Calculated properties

Formula & System & Functional & Remark & Result \\
\hline
perovskite (BaTiO₃)_8 cell with 2 H inserted interstitially and 1 of the Ba sites left empty & lowest-energy configuration found, zero stress, space group P1, pseudocubic axes a ≤ b ≤ c, single-domain response at 0 K and constant strain & GGA-PBEsol & the same calculation in r2SCAN+rVV10 missed its lab check; the cell is polar, so this may be a frozen ferroelectric's response & ε_r along a between E = −1 and +1 MV/cm 84.6; field-induced polarization along a at 1 MV/cm (stiffer sense) 6.52 μC cm⁻²; ESD at 1 MV/cm along a (stiffer bias polarity) 2.96 J/cm³; field-induced polarization along a at 1 MV/cm (softer sense) 8.29 μC cm⁻²; volumetric energy density on charging to 1 MV cm⁻¹ in the dielectrically softer sense along a 4.01 J/cm³ \\
amorphous 2:2:1 indium-gallium-zinc oxide & O atom (bonded to 2 Ga; to 2 Ga and 1 Zn without the defect; 1.34 Å from the defect) at interstitial H (charge -1; as a hydroxyl; nearest metals Zn at 2.3 Å, Ga at 2.4 Å, Ga at 2.4 Å, In at 2.8 Å and In at 2.9 Å) & r²SCAN & such values missed their lab check; a learned potential made the glass; it may ionize in a larger cell; metals trap two of the electrons, and in HSE06 such forms are almost never as stable as charge +1 & ¹⁷O quadrupole coupling C_Q (eQV_zz/h) -6.11 MHz; EFG tensor asymmetry 0.27 \\
amorphous 1:3:2 indium-gallium-zinc oxide & O atom (bonded to 3 Ga; 2.71 Å from the defect) at an O vacancy holding one H (charge -1; as H on metal; the missing O was bonded to 2 Ga and 1 Zn; nearest metals Zn at 1.2 Å, Ga at 1.8 Å, Ga at 2.2 Å, Zn at 3.1 Å and Zn at 3.6 Å) & HSE06 on r2SCAN geometries & such values missed their lab check; a learned potential made the glass; metals trap two of the electrons, and in HSE06 such forms are almost never as stable as charge +1; includes a lasting rearrangement of the glass & ¹⁷O quadrupole coupling C_Q (eQV_zz/h) 5.79 MHz \\
rock salt AlN with Cr on 50% of the cation sites & stress-free, one quasi-random Al24Cr24N48 cell & LDA & not checked against measurements; an electronic state is unsure & unit-cell edge length a 4.026 angstrom \\
Ge–Ge bond-breaking reaction between HF₂⁻ and Ge(GeH₃)(SiH₃)(OH)-GeH₃, a cluster model for SiGe, in water & microsolvated by 3 additional H2O, c(etchant) = 1 mol/L, direct path without an adduct & ωB97M-V/SMD//B3LYP-D4 & this method missed its lab check; ωB97M-V's barriers for Ge and SiGe are far above those from measured etch rates & gas-phase electronic energy term in the Gibbs free energy barrier ΔG‡ at 25 °C 70.9 kJ/mol; implicit-solvent correction to the activation free energy at 25 °C 15.7 kJ/mol; zero-point component ΔE_ZPE of the Gibbs activation energy at 25 °C -4.1 kJ/mol; ΔH_therm contribution to ΔG‡(25 °C) 0.6 kJ/mol; -TΔS term in the Gibbs free energy barrier at 25 °C 54.1 kJ/mol \\
Al(CH₃)F₂* → Al(CH₃)F* + F* on W(110) & - & optB88-vdW//rev-vdW-DF2 & the same calculation in rev-vdW-DF2 missed its lab check & intrinsic activation energy of the surface step, from the adsorbed reactant 0.65 eV; apparent activation energy relative to the gas-phase reactant -1.23 eV \\
clean Mo(110) surface after uptake of 3.6 Cl atoms/nm² & removal of one surface atom as Mo(g), periodic surface cell, 0.84 nm² in area & RPBE//r2SCAN+rVV10 & not checked against measurements; an upper bound & E_removal (easiest site found, any ligands from the surface) 6.39 eV \\
amorphous 1:3:6 indium-gallium-zinc oxide & O atom (neighbours Ga at 1.89 Å (which has 4 O), Ga at 1.90 Å (3 O), Zn at 2.22 Å (4 O), Zn at 2.32 Å (5 O); 2.78 Å from the defect) at an O vacancy (charge +1; the missing O was bonded to 2 Ga and 1 Zn; nearest metals Ga at 1.8 Å, Zn at 2.2 Å, Ga at 2.3 Å, Zn at 3.1 Å and Ga at 3.1 Å) & r²SCAN & a learned potential made the glass; it may ionize in a larger cell; this form is never the stable one in HSE06 & spin-up minus spin-down s-electron count in the atomic PAW sphere 0.009 electrons; atomic p spin population (PAW sphere) 0.063 electrons \\